Calculated properties

At the DFT (r2SCAN) level, an O atom (bonded to 1 In, 1 Ga and 1 Zn at 1.81 to 2.16 Å) in amorphous InGaZnO4 of low density (5.53 g/cm³) (defect-free, quenched sample 7) (remark: such values missed their lab check; a learned potential made the glass) shows a C_Q (e²qQ/h) of ¹⁷O of 5.44 MHz and an EFG asymmetry parameter η of 0.42.